monoclinic Ag2HgGeSe2S2 (space group #5) by r2SCAN+rVV10 and r2SCAN → strongest infrared line 376 cm-1, strongest infrared line's intensity 423 km/mol, total infrared intensity 1805 km/mol, highest polar longitudinal frequency 394 cm-1
monoclinic IrBiAs (space group #14), holes by r2SCAN+SOC (remark: The undoped crystal's own electrons and holes change the coefficient by 10 μV/K or more up to 10¹⁸ per cm³ at 300 K, up to 10²⁰ at 600 K and up to 10²⁰ at 900 K, and the second set's often at heavier doping and lower temperature too. Those values hang on the gap, and on giving electrons and holes the same relaxation time. r2SCAN usually makes a gap too narrow. HSE06 gives these bands a gap of 0.35 eV) → Seebeck coefficient at 900 K (doping 1e+18 per cm³) 3 μV/K, Seebeck coefficient at 900 K (doping 1e+19 per cm³) 27 μV/K, Seebeck coefficient at 900 K (doping 1e+20 per cm³) 173 μV/K, Seebeck coefficient at 900 K (doping 1e+21 per cm³) 123 μV/K
orthorhombic CsNdHgSe3 (space group #63), calculated at 300 K by r2SCAN+rVV10 → cubic forces at classical thermal displacements percent of harmonic 23, four phonon percent of heat carrying phonons scattering 15, tunnelling percent of conductivity 10
Zn2WO4 (space group C2/c), at 300 K by r2SCAN+U → median free path (heat carriers) 13 nm, median speed (heat carriers) 2.5 km/s, median lifetime (heat carriers) 4.4 ps
InAlN2 (space group Pmc21) by r2SCAN meta-GGA → largest shear thickness coupling k2 5.6 %, largest clamped film e31f 0.99 C/m², largest harvesting figure 9.7 GPa
tetragonal Na5GdMo4O16 (space group #88) by r2SCAN meta-GGA → rms displacement at 298 K (O, c) 0.113 Å, rms displacement at 298 K (O, perpendicular to c) 0.114 Å
trigonal BaSr2S3 (space group #164) by r2SCAN and r2SCAN+rVV10 → highest polar longitudinal frequency 281 cm-1
rhombohedral Sc3In3HfSe8 (space group #166), calculated at 300 K by r2SCAN+rVV10 → median speed (heat carriers along the best direction) 1.3 km/s, median lifetime (heat carriers along the best direction) 2.4 ps